Computed values

formula & space group & theory & interband ε2 (3 eV) & interband ε2 (5 eV) \\
\hline
tetragonal CaMnIn$_{5}$ & #123 & r2SCAN & 10 & 4.9 \\